Calculated properties

compound & case & method & remark & result \\
\hline
a-HfO2 with 6.7 F/nm² & inhibitor layer of (dimethylamino)trimethylsilane (bound by SiMe3(NMe2) + F* → C2H6N* + SiC3H9F), 1.19 nm² supercell & rev-vdW-DF2//r²SCAN+rVV10 & r2SCAN+rVV10 missed its lab check on layers' densities and losses; another form might fill its gaps; one patch of a glass that a learned potential made; the slab has a lower form; this layer may not form & reaction energy per newly adsorbed molecule as the surface density rises from 1.7 to 2.5 molecules/nm² 0.00 eV; reaction energy per newly adsorbed molecule as the surface density rises from 2.5 to 3.3 molecules/nm² 0.47 eV \\
Ta-terminated rock-salt TaN(111) / C11b MoSi2(110) junction & bottom-to-top order, 7:3 surface-cell match, maximum strain 2.6%, 19° twist between close-packed rows of successive crystals & r²SCAN + Landauer transport & this method missed its lab check on sharp joins of pure metals; an idealized interface; may not be converged; sensitive to the cell, as the crystal has few channels & areal resistance 8.84 fΩ m²; average electron backscattering probability at the interface for incidence from the lower TaN 95.5 %; mean reflection probability, electrons incident from upper MoSi2 36.3 %; G/A (Landauer) 0.07452 ×10¹⁵ S/m² \\
[Ge(OH)5]- in aqueous media & triangular bipyramid, multiplicity 1 & B3LYP-D4/C-PCM with no outer waters & - & largest harmonic vibrational wave number ν̃ 3813 cm^-1 \\
Si(001)-2×1 with H background coverage around the reaction site and one C surface atom at the nearest like site not bonded to that site & reaction Si2H6(g) → SiH3* + SiH3* (dissociative adsorption) at the two atoms of one dimer (bare Si and bare Si), 2.36 nm² surface cell & transition-state theory on RPBE//r²SCAN+rVV10 & r2SCAN+rVV10 missed its lab check on barriers & log rate (base 10, s⁻¹ per free site) with the gas at 1 Torr as the initial state, at 400 °C -5.2; log rate (base 10, s⁻¹ per free site) with the gas at 1 Torr as the initial state, at 600 °C -3.6; log rate (base 10, s⁻¹ per free site) with the gas at 1 Torr as the initial state, at 800 °C -2.5; log rate (base 10, s⁻¹ per free site) with the gas at 1 Torr as the initial state, at 1000 °C -1.8 \\
wurtzite AlN with Lu on 25% of the cation sites & stress-free, one quasi-random Al36Lu12N48 cell, single domain & r²SCAN & not checked against measurements & elastic constant C11 308 GPa; elastic constant C12 137 GPa; elastic constant C13 122 GPa; elastic constant C33 262 GPa; elastic constant C44 97 GPa \\
c-Si & substitutional Sb atom paired with a N interstitial defect, charge +1, spin 1/2, about Cs symmetry, nucleus: Si with 4 Si at 2.36 to 2.37 Å, 9.54 Å from the atom with the most spin & HSE06 & sensitive to the k-mesh & Voronoi spin population of the atom 0.011 electrons; l = 0 projected spin population in the atom's PAW sphere 0.001 electrons; N_p↑ − N_p↓ in the atom's PAW sphere 0.003 electrons \\
a-Si3N4 with 4.3 NH2/nm² and 4.3 NH/nm² & reaction [C2H3O2]* + TiCl4 → Cl* + [C2H3O2]TiCl3 at a full inhibitor layer of acetic acid (bound by AcOH + NH2* → C2H3O2* + NH3; 4.3 per nm²), less one molecule per cell,, 1.16 nm² supercell & ωB97M-V//r²SCAN+rVV10 & not checked against measurements; its edge-sharing tetrahedra may be unusually reactive; one patch of a glass that a learned potential made; the slab has a lower form & ΔE‡ relative to the separated reactants 0.65 eV; activation barrier from the adsorbed state 2.17 eV; ΔE_rxn (separated reactants → adsorbed products) -0.43 eV; reaction energy to the fully separated products, referenced to the separated reactants 0.28 eV \\
Al0.67Sc0.33N:La (16.7 cat%), layered hexagonal structure with the layers fixed flat & film constrained in plane to the (0001) net of the wurtzite phase, equibiaxial strain -3%, alloy modeled by one Al24Sc16La8N48 SQS & r²SCAN & not checked against measurements & unit-cell dimension a 3.320 Å; lattice constant c 5.439 Å \\
nitrogen-on-oxygen substitutional defect in InGaZnO4 (amorphous) & on a threefold-coordinated O site with Ga (1.83, 1.85 Å) and Zn (1.96 Å) neighbors in the pristine host & HSE06 (relaxed in HSE06) & a learned potential made the glass; not checked against measurements, and a related check on crystals missed; one site in one model & reaction energy ΔE for V_O (charge 0) + ½N2 → filled site (charge -1) with E_F at the conduction band minimum (negative if favourable) 0.08 eV; reaction energy ΔE for V_O (charge +2) + ½N2 → filled site (charge -1) with E_F at the conduction band minimum (negative if favourable) 0.00 eV \\
cleavage of the Si-O bond in the hydrogen silsesquioxane model cluster SiH2(OH)-OSiH3 by aqueous OH⁻ & associative attack at 1 molar etchant, with 3 more water molecules included explicitly & ωB97M-V/SMD//B3LYP-D4 & this method missed its lab check & ΔE_el(separated reactants → reactant complex) -81.8 kJ/mol; ΔE_elec of TS1 (Si–O formation, 2 H transfers) vs. separated reactants -27.8 kJ/mol; electronic energy of the intermediate (IM, adduct) relative to the separated-reactant asymptote -75.7 kJ/mol; electronic energy of the second saddle point (Si-O breaking) relative to the separated-reactant asymptote -57.0 kJ/mol; E_elec(PC) rel. to isolated reactants -85.6 kJ/mol \\
aqueous cleavage of the Si-O bond of Si(CH2NH2)(OH)2-OSiH3 (a cluster model of a low-k film or a silane's monolayer) by water & in neat water with 3 additional explicit waters, associative route & ωB97M-V/SMD//B3LYP-D4 & this method missed its lab check & gas-phase electronic contribution to the activation free energy at 25 °C 8.5 kJ/mol; implicit-solvent correction to the activation free energy at 25 °C 39.4 kJ/mol; ZPE contribution to ΔG‡ at 25 °C -2.3 kJ/mol; thermal enthalpy term in the activation free energy at 25 °C -3.3 kJ/mol; ΔG‡ − ΔH‡ at 25 °C (entropic term, −TΔS‡) 8.9 kJ/mol \\
zero-bias junction of w-AlN(0001) with N-terminated TiN(111) on both sides & 8-cation-layer monodomain film, abrupt interfaces, NaCl-type TiN strained to match & r²SCAN+rVV10 & not checked against measurements; an electrode reconstructed & ratio of the out-of-plane polarization in the middle of the film to that of the bulk 101 % \\
one H2 molecule on free-standing graphene with a six-atom hole (one ring) & - & HSE06-D3(BJ) on r²SCAN+rVV10 geometries & r2SCAN+rVV10 missed its lab check on the few such cases measured; one such state, which may not be the lowest & energy relative to the free gas (dissociated and chemisorbed) -5.47 eV \\
oxidative attack of H2O2 on the Si–Ge bond of the Si(GeH3)(OH)2–GeH3 cluster model of SiGe in water & multistep oxidation in 1 M etchant with 3 extra explicit solvent waters & r²SCAN-D4/SMD//B3LYP-D4 & this method missed its lab check; the change with temperature is unreliable; ωB97M-V's barriers for Ge and SiGe are far above those from measured etch rates & log10 of the per-bond transition state theory rate in s⁻¹ at 80 °C in 1 M etchant 3.3 \\
free-standing (-201) nanosheet of β-Ga2O3 (C2/m) containing 6 layers of cations & Miller indices referred to a 12.2 × 3.0 × 5.8 Å cell, clean surface & r²SCAN+rVV10 & not checked against measurements; the k-mesh can miss a band edge & ionisation energy (mean of both faces) 8.02 eV; E_ea averaged over the two sides 5.08 eV; computed bandgap energy (counting any surface states) 2.9 eV \\
anion dissociation (SbHF⁻ → SbF + H⁻, gas phase) & - & ωB97M-V//ωB97X-D3(BJ) & not checked against measurements & dissociation energy D_0 3.19 eV \\